Computed values

We ran HSE06 (relaxed in HSE06) on F on O's site in amorphous InGaZnO4 (at an O site originally bonded to Ga at 1.83 Å, In at 2.11 Å, In at 2.18 Å, In at 2.27 Å) (remark: a learned potential made the glass; not checked against measurements; one site in one model) and found that its Fermi level, counted upwards from the conduction band minimum, at which the ion takes two electrons and parts into a neutral O vacancy and a distant ion (charge +1) is 0.39 eV.